First-principles data

Compound  Space group  System  Theory  Remark  Result
Y2Pt3PdCd2  Cm  -  DFT (r2SCAN)  -  lattice parameter a 7.918 Å; unit cell dimension b 4.585 Å; lattice parameter c 8.829 Å; volumetric mass density 11.34 g/cm3; mean nearest-neighbor separation 2.812 Å; mean bond length at the Pd site for 11-fold coordination 2.937 Å
Ge3Si2C  P3m1  Ga substituting for Si (site 1 of 2), 1 in 18  DFT (PBEsol)  doubtful: two programs disagree under PBEsol  substitution energy E_sub 0.13 eV
Rb2Si2Se5  C2/c  Br_Se (site 2 of 6), 1-in-20 replacement  DFT (PBEsol)  -  lattice parameter a 15.59 Å; unit cell dimension b 16.52 Å; lattice parameter c 9.350 Å; ⟨d⟩ from the doped site to its 2 NNs 2.737 Å; ΔV/V (per-atom volumes) 0.863 %
TaPt4Zn3  P4/mmm  -  DFT (r2SCAN)  -  density of states within about 0.4 eV of the Fermi energy 0.333 states/eV per atom
Ca6IrAg5  Cmmm  -  r2SCAN+D3(BJ)-ATM  -  enthalpy of formation -0.29 eV per atom
ordered HfSe1.5Te0.5  P3m1  V_Se⁰ (site 4 of 6), relative to the pure elements, supercell of 36 atoms  rVV10  -  E_f 3.68 eV
Ca4CuAg3Co2O4S4  C222  -  MACE-MPA-0 (machine-learned potential)  -  average volume per atom 15.7 A^3/atom
La2HfRh4Ge3  P-4m2  -  MVS  -  density of states within about 0.4 eV of the Fermi energy 0.552 states/eV per atom
InGa2AlAs4  Pmm2  Si_Ga (site 1 of 2), 1-in-8 replacement  DFT (r2SCAN)  -  lattice parameter a 4.077 Å; unit cell dimension b 4.117 Å; lattice parameter c 11.54 Å; ⟨d⟩ from the doped site to its 4 NNs 2.409 Å; ΔV/V (per-atom volumes) 0.339 %
La3SnSb2(100) surface  Immm  t_film = 9.0 Å  AM05  -  work function φ 3.27 eV
ordered Ta0.5Nb0.5Co(010) surface  P21/m  t_film = 7.8 Å  DFT (PBEsol)  -  surface formation energy 2.83 J/m²
MgHfCd2  P4/mmm  -  hybrid DFT (HSE06)  -  density of states within about 0.4 eV of the Fermi energy 0.335 states/eV per atom